Simulation summary

| Crystal | System | Functional | Remark | Result |
|---|---|---|---|---|
| CH3CHI adsorbed on Mo(110) precovered with 1.7 PhEt per nm² | 1.75 nm² cell, PhEt: ethylbenzene | rev-vdW-DF2 | an adsorbed state may be short-lived; the search may have missed a lower arrangement of the layer | shortest I-Mo distance (adsorbate I, surface Mo) 2.80 Å; maximum C-H bond length within the adsorbate 1.11 Å; intra-adsorbate C–C bond length 1.51 Å; internal C-I bond length of the adsorbate 2.24 Å |
| SiBr3I on Si-terminated Mo5Si3(110) | - | rev-vdW-DF2 | - | shortest I-Mo distance (adsorbate I, surface Mo) 2.81 Å; internal Br-Si bond length of the adsorbate 2.23 Å; internal Si-I bond length of the adsorbate 2.67 Å |